compound  symmetry  system  theory  lowest optical phonon at the zone centre (negative if imaginary) [cm⁻¹]
C$_{24}$H$_{18}$N$_6$  No. 2  pressure: 1.5 GPa  r2SCAN+D3(BJ)  57.31
Co$_2$PtAl$_4$  No. 166  -  GGA-PBEsol  148.9